DFT results

| Crystal | Symmetry | System | lab value | Method | Remark | Formation energy [eV per atom] |
|---|---|---|---|---|---|---|
| zirconium chromium nitride (ZrCrN$_{2}$) | P$\bar{3}$m1 | - | - | MACE-MPA-0 (machine-learned potential) | not the ground state | -0.78 |
| intermetallic Ru$_{2}$FeNi | C2/m | - | - | PBE | doubtful: it includes the strain energy of another functional's geometry | 0.15 |
| Sn4GeC3 | P-43m | - | - | PET-MAD-S 1.6 (machine-learned potential) | - | 0.77 |
| lutetium nickel phosphide (LuNiP) | F$\bar{4}$3m | - | - | r2SCAN | - | -1.04 |
| zirconium silicide (ZrSi) | F$\bar{4}$3m | - | ZrSi (orthorhombic): formation enthalpy = -35.4 kcal/mol | PET-MAD-S 1.6 (machine-learned potential) | - | 0.43 |
| calcium niobium lead oxide (Ca$_{2}$NbPbO$_{6}$) | P4/mmm | - | - | vdW-DF-C09 | - | -2.43 |
| barium tin sulfide (BaSnS$_{2}$) | P2$_{1}$/c | - | - | PBEsol | - | -1.36 |
| SnGeTeSe | P1 | - | - | PBE | - | -0.23 |
| KLiTa2O6 | R3m | - | - | PBE | - | -2.65 |
| C14 ZrCr2 | P63/mmc | - | - | PBEsol | - | -0.02 |
| CsGaSeTe | Fmmm | - | - | PET-OMAD-S (machine-learned potential) | - | -0.80 |
| Co$_{2}$CTe | Pmn2$_{1}$ | - | - | revPBE | doubtful: it includes the strain energy of another functional's geometry | 0.30 |
| Al$_{3}$P$_{2}$As | I$\bar{4}$m2 | - | - | optB88-vdW | doubtful: it includes the strain energy of another functional's geometry | -0.69 |
| ordered Sn$_{0.5}$Si$_{0.5}$C | R3m | - | - | PET-OMAD-S (machine-learned potential) | - | 0.40 |
| cadmium aluminum gallium telluride (CdAlGaTe$_{4}$) | I$\bar{4}$ | - | - | PBE | - | -0.43 |
| MoSi2-type Au$_{2}$Al | - | - | Au2Al (γ): formation enthalpy = -104.7 kJ/mol | PBEsol+D3(BJ) | - | -0.37 |
| Sn5ZnO6 | P4mm | - | - | r2SCAN+D3(BJ) | - | -1.38 |
| bismuth vanadium nitride (Bi$_{3}$V$_{3}$N$_{8}$) | Pm | - | - | PBEsol | doubtful: it includes the strain energy of another functional's geometry | -0.23 |
| tantalum oxide (Ta$_{2}$O$_{5}$) | I4/mmm | - | Ta2O5 (phase not stated): formation enthalpy = -489 kcal/mol (298 K) | PBE | - | -2.80 |
| intermetallic Co$_{2}$NiAg | R3m | - | - | r2SCAN | doubtful: it includes the strain energy of another functional's geometry | 0.24 |
| MgGeAs$_{2}$ | P3m1 | - | - | PBEsol+D3 | - | -0.12 |
| chromium silicide (CrSi$_{2}$) | Fm$\bar{3}$m | - | CrSi2 (P6222): formation enthalpy = -23.1 kcal/mol (298 K) | WC | - | 0.16 |
| indium aluminum nitride (InAl$_{5}$N$_{6}$) | R32 | - | - | revPBE | - | -0.81 |
| lead manganese mercury oxide (Pb$_{2}$MnHgO$_{4}$) | P4/mmm | - | - | RPBE | doubtful: it includes the strain energy of another functional's geometry | -1.06 |
| TaTiSe2Te2 | P3m1 | - | - | LDA | - | -0.70 |
| In2AlN2Sb | Imm2 | - | - | PBEsol | - | -0.06 |
| Mn3Co3In2N2 | Pmmm | - | - | PBEsol | - | -0.18 |
| titanium niobium carbide (TiNbC) | R3m | - | - | PBE | - | -0.60 |
| Al$_{2}$CTe | R3m | - | - | SevenNet-l3i5 (machine-learned potential) | - | -0.06 |
| VGe2Sb | R3m | - | - | r2SCAN | - | 0.24 |
| hexagonal ZnS | - | wurtzite-type initial configuration | ZnS (sphalerite, F-43m): formation enthalpy = -202.9 kJ/mol (298 K) | WC | - | -0.76 |
| tantalum platinum sulfide (TaPtS$_{4}$) | P2/m | - | - | LDA | doubtful: it includes the strain energy of another functional's geometry | -0.72 |